DFT results

Compound; Symmetry; Theory; Result
Mo2C (dimolybdenum carbide); P-3m1; r2SCAN; first-neighbor distance r(Mo–C) 2.11 Å
SrBi2Ta2O9 (strontium bismuth tantalate); Aea2; r2SCAN; "first-neighbor distance r(Ta–O) 1.89 Å; first-neighbor distance r(Bi–O) 2.16 Å; first-neighbor distance r(Sr–O) 2.66 Å"
CoS2O6F2; P-3; r2SCAN+U+rVV10; "first-neighbor distance r(S–O) 1.45 Å; first-neighbor distance r(S–F) 1.56 Å; first-neighbor distance r(Co–O) 2.08 Å"
VSe3; P21/m; r2SCAN+rVV10; "shortest Se–Se distance 2.29 Å; first-neighbor distance r(V–Se) 2.52 Å"
V3Se4; C2/m; r2SCAN; first-neighbor distance r(V–Se) 2.51 Å
CaBr2·6H2O; P321; r2SCAN+rVV10; "first-neighbor distance r(O–H) 0.97 Å; first-neighbor distance r(H–Br) 2.36 Å; first-neighbor distance r(Ca–O) 2.43 Å"
SrYAgTe3; Pnma; r2SCAN+rVV10; "first-neighbor distance r(Ag–Te) 2.84 Å; first-neighbor distance r(Y–Te) 3.04 Å; first-neighbor distance r(Sr–Te) 3.31 Å"
Ga2Te5 (digallium pentatelluride); C2/m; r2SCAN+rVV10; "first-neighbor distance r(Ga–Te) 2.57 Å; shortest Te–Te distance 3.02 Å"
SrMnOSe; P2_1/m; r2SCAN; "first-neighbor distance r(Mn–O) 1.88 Å; first-neighbor distance r(Sr–O) 2.41 Å; first-neighbor distance r(Mn–Se) 2.56 Å"
AuAlSe2; P42/m; r2SCAN+rVV10; "first-neighbor distance r(Al–Se) 2.43 Å; first-neighbor distance r(Au–Se) 2.43 Å"
BaEr2O4; Pnma; r2SCAN; "first-neighbor distance r(Er–O) 2.22 Å; first-neighbor distance r(Ba–O) 2.70 Å"
SrBiO2Br; Cmcm; r2SCAN; "first-neighbor distance r(Bi–O) 2.20 Å; first-neighbor distance r(Sr–O) 2.49 Å; first-neighbor distance r(Sr–Br) 3.38 Å"
PdSe6Br2; P-1; r2SCAN+rVV10; "shortest Se–Se distance 2.34 Å; first-neighbor distance r(Pd–Se) 2.42 Å; first-neighbor distance r(Pd–Br) 2.46 Å"
Ba3Mo2O8; C2; r2SCAN+U; "first-neighbor distance r(Mo–O) 1.83 Å; first-neighbor distance r(Ba–O) 2.64 Å"
Gd5Y3O12; I2_12_12_1; r2SCAN; "first-neighbor distance r(Y–O) 2.26 Å; first-neighbor distance r(Gd–O) 2.28 Å"
MgZnF4; Pnc2; r2SCAN; "first-neighbor distance r(Mg–F) 1.98 Å; first-neighbor distance r(Zn–F) 1.98 Å"
Ca3Sc2Si3O12; Ia-3d; r2SCAN; "first-neighbor distance r(Si–O) 1.65 Å; first-neighbor distance r(Sc–O) 2.10 Å; first-neighbor distance r(Ca–O) 2.39 Å"
TiTa2O6; C2/m; r2SCAN+U; "first-neighbor distance r(Ta–O) 1.91 Å; first-neighbor distance r(Ti–O) 2.00 Å"
Ba3Dy4O9; R32; r2SCAN; "first-neighbor distance r(Dy–O) 2.21 Å; first-neighbor distance r(Ba–O) 2.65 Å"
hcp cadmium; P6_3/mmc; r2SCAN; shortest Cd–Cd distance 2.96 Å
EuF3; Pnma; r2SCAN; first-neighbor distance r(Eu–F) 2.34 Å
Ce2NCl3; Ibam; r2SCAN+U; "first-neighbor distance r(Ce–N) 2.33 Å; first-neighbor distance r(Ce–Cl) 2.87 Å"
Ti3RuO8; Immm; r2SCAN; "first-neighbor distance r(Ti–O) 1.93 Å; first-neighbor distance r(Ru–O) 1.95 Å"
orthorhombic Dy2TiO5; -; r2SCAN; "first-neighbor distance r(Ti–O) 1.77 Å; first-neighbor distance r(Dy–O) 2.27 Å"
Sr3MgPdO6; R-3c; r2SCAN; "first-neighbor distance r(Pd–O) 2.02 Å; first-neighbor distance r(Mg–O) 2.16 Å; first-neighbor distance r(Sr–O) 2.48 Å"
AgIr(SO4)2; C2/m; r2SCAN; "first-neighbor distance r(S–O) 1.44 Å; first-neighbor distance r(Ir–O) 2.04 Å; first-neighbor distance r(Ag–O) 2.49 Å"
La6MnGe2S14; P3; r2SCAN; "first-neighbor distance r(Ge–S) 2.18 Å; first-neighbor distance r(Mn–S) 2.62 Å; first-neighbor distance r(La–S) 2.87 Å"
Ag2Mo2O7; P-1; r2SCAN; "first-neighbor distance r(Mo–O) 1.72 Å; first-neighbor distance r(Ag–O) 2.24 Å"
Sm2SCl4; C2/c; r2SCAN; "first-neighbor distance r(Sm–Cl) 2.77 Å; first-neighbor distance r(Sm–S) 2.79 Å"
Zr3O3N2; Cmcm; r2SCAN; "first-neighbor distance r(Zr–O) 2.08 Å; first-neighbor distance r(Zr–N) 2.13 Å"
SrIr2O6; P-31m; r2SCAN; "first-neighbor distance r(Ir–O) 1.96 Å; first-neighbor distance r(Sr–O) 2.52 Å"
MnP-type platinum monogermanide; -; r2SCAN; first-neighbor distance r(Pt–Ge) 2.48 Å